DFT-LDA gives Ag2AuCu5 [Cmmm] (remark: doubtful: it includes the strain energy of another functional's geometry) an Au₃Cu₅–Ag₃Cu₅ mixing energy (Cmmm endmembers as reference) of 0.972 meV atom⁻¹.